First-principles data

TASK on r2SCAN geometries gives heavily oxygen-doped AlP (F-43m, 1.5×10²¹ dopant atoms/cm³ on 6.25% of the phosphorus sites) (ordered doping, neutral 3m-symmetry centers, lattice parameters constrained to undoped r2SCAN values, excluding spin-orbit coupling) (remark: not checked against measurements; other states lie between the host-like edges) a calculated gap between occupied and unoccupied bands of the doped supercell at the sampled k-points of 0.610 eV.
TASK on r2SCAN+rVV10 geometries gives N-doped γ-InSe (space group R3m), 3.12% N on the Se sublattice, 5.3×10²⁰ cm⁻³ (bulk layered structure, periodic neutral dopants, site beside 3 In in the upper half of the layer (along z), host r2SCAN+rVV10 lattice, Wyckoff site symmetry 3m, SOC off) (remark: not checked against measurements; another form is close in energy, and other methods may prefer it; its carriers are neither clearly free nor bound) a calculated gap between occupied and unoccupied bands of the doped supercell at the sampled k-points of 0.005 eV.
HSE06 on r2SCAN geometries gives R3m-phase InGaZnO$_{4}$ doped on the In site at Ce/(Ce + In) = 11.1 at.% (1.4×10²¹ Ce atoms/cm³) (Ga/Zn layer-ordered crystal, periodic neutral dopants, pristine r2SCAN cell, no SOC) (remark: not checked against measurements; other states lie between the host-like edges) a calculated gap between occupied and unoccupied bands of the doped supercell at the sampled k-points of 0.134 eV.
r²SCAN gives heavily doped AlP (F-43m) with 1.56% substitution of P by Ge ([Ge] = 3.8×10²⁰ cm⁻³) (ordered doping, neutral 3m-symmetry centers, lattice parameters constrained to undoped r2SCAN values, excluding spin-orbit coupling) (remark: not checked against measurements; another form is close in energy, and other methods may prefer it) a calculated gap between occupied and unoccupied bands of the doped supercell at the sampled k-points of 0.204 eV.